First-principles data

With r²SCAN on HSE06 geometries, we obtain for interstitial W in zinc-blende GaAs [F-43m] (charge +2, spin 1, about C3v symmetry, nucleus: As with 4 Ga at 2.50 to 2.53 Å and 1 W at 2.78 Å, 2.78 Å from the atom with the most spin, mean of 3 alike) a CQ(⁷⁵As) of 29.1 MHz and a Voronoi atomic spin population ρ of 0.084 electrons.